According to HSE06, the (11-20) face of intermetallic V2Ru (space group P-3m1, No. 164) (8.4 Å film) has a calculated energy band gap of 0.00 eV. At the HSE06 level, the zirconium platinum silicide ZrPtSi (space group Pnma, No. 62) shows a calculated energy band gap of 0.00 eV.